Computed values

At the PBE0 level, delafossite CuFeO2 [R-3m] shows a μ_spin(Fe) of 4.06 μ_B. When it is measured, the ordered moment is 4.4 μB (delafosite, for Fe). At the HSE06+D3 level, PbO-type FeSe (remark: D3 may have made this false; it relaxed far from the starting structure) shows a μ_spin(Fe) of 3.38 μ_B. According to LDA, Fe₂(SeO₃)₃ [P6₃/m, #176] has a μ_spin(Fe) of 0.84 μ_B.